Simulation summary

- TaWO4 (space group Pmn21, no. 31), (1 0 0) surface, 4.1 Å film: DFT-r2SCAN work function Φ 2.95 eV
- NiBi2F8, Sn substitutional on Bi (SnBi) in a sheet, 1 in 6: r²SCAN+rVV10 (remark: not the ground state) net μ_spin per cell 7 Bohr magnetons, largest single-site spin moment (m_max) 1.752 Bohr magnetons
- Zr15C10N2O3 (space group Cm, no. 8), close pair: DFT-PBEsol (remark: doubtful) pair interaction energy E_int (negative values indicate attraction) 0.061 eV
- ordered In0.25Al0.75P0.75As0.25 (space group Cm, no. 8), neutral vacancy on the As sublattice (VAs), 48-atom cell: DFT (LDA) (remark: doubtful: the moment doesn't fit the electron count, so bands are partly filled on this k-mesh) net μ_spin per cell 0.745 Bohr magnetons, largest single-site spin moment (m_max) 0.179 Bohr magnetons
- hexagonal delafossite YCuO2: r²SCAN+D3(BJ) (remark: doubtful: it includes the strain energy of another functional's geometry) formation energy per atom -2.60 eV atom⁻¹
- Ba2Se3 (space group P-1, no. 2), (0 1 0) surface, 4.9 Å film: DFT-HSE06 computed smallest direct gap 2.830 eV
- AgCuSnTe3 (space group P21/m, no. 11), neutral vacancy on the Cu sublattice (VCu), 24-atom cell, from the pure elements: BEEF-vdW (remark: doubtful: it includes the strain energy of another functional's geometry) formation energy 0.26 eV
- Co7Pt3 (space group C2/m, no. 12), (1 1 0) surface, 14.0 Å film: SevenNet-0 (machine-learned potential) E_surf 2.12 J m⁻²
- BaCoSe2O8 (space group C2/m, no. 12): DFT-PBEsol (remark: doubtful: the cell isn't fully relaxed) mean atomic volume 14.9 Å³ per atom
- delafossite ScCuO2 (space group R-3m, no. 166), (11-20) surface, 8.0 Å film: vdW-DF3-opt2 ionization energy 4.60 eV
- LaCu2Al3 (space group P6/mmm, no. 191), Ag substitutional on Cu (AgCu), 1 in 18: DFT-HSE06 (remark: doubtful: it includes the strain energy of another functional's geometry) ΔE_sub 0.30 eV
- TiSe2, (001) film, about 8 Å thick, with S for the outermost Se: MGGAC electron affinity (EA) 5.69 eV
- ordered Cs0.5Rb1.5CuAs (space group Pm, no. 6), neutral antisite As on the Cu sublattice (AsCu), 32-atom cell, from the pure elements: DFT (LDA) (remark: doubtful: it includes the strain energy of another functional's geometry) formation energy -0.07 eV
- Cs2PbCl2At2 (space group I4/mmm, no. 139), (1 0 0) surface, 14.1 Å film: DFT (LDA) electron affinity (EA) 3.27 eV
- TaW2SnS8, Cl substitutional on S (ClS) (next to 3 W) in a sheet, 1 in 32: r²SCAN+SOC (remark: doubtful) work function Φ 5.92 eV
- Ta4V3C7 (space group R-3m, no. 166): DFT-r2SCAN a 3.083 Å, unit cell dimension c 52.16 Å
- NaTl2AlF6 (space group Fm-3m, no. 225), (1 1 0) surface, 8.8 Å film: vdW-DF3-opt2 electron affinity (EA) 3.07 eV
- AgPt3Au4Al8 (space group P1, no. 1): AM05 (remark: doubtful: it includes the strain energy of another functional's geometry) formation energy per atom -0.54 eV atom⁻¹
- Cu6SnO8 (space group Fm-3m, no. 225), neutral vacancy on the O sublattice (VO), 30-atom cell, from the pure elements: DFT (LDA) (remark: doubtful: it includes the strain energy of another functional's geometry) formation energy 2.65 eV
- MgCuSTe (space group Cc): DFT-PBEsol (remark: doubtful: the cell and its end members may not have kept one structure) mixing energy relative to Cu2STe and Mg2STe in the I-42d structure 81.41 meV/atom
- ZrSn2Se6 (space group P-31m), sheet, 2 layers: DFT (LDA) ionization energy 6.27 eV
- Au3Sn4, (100)-oriented film, about 8 Å thick (on the ordered crystal's own axes), with Ge for the outermost Sn: DFT-r2SCAN (remark: doubtful) work function Φ 4.42 eV
- Bi2SSe2, neutral vacancy on the Se sublattice (VSe) (3-fold site) in a sheet, 35-atom cell: HISS (remark: doubtful) ionization energy 6.22 eV
- Pt5NiGeSi2 (space group Amm2): PBEsol+DMFT computed bandgap energy 0.00 eV